{"formula": "MnPdPt4", "sg": "C2/m, #12", "xc": "HSE06", "remark": "not the ground state; doubtful", "energy of mixing from MnPt5 and MnPd5 in the C2/m structure [meV/atom]": 15.83}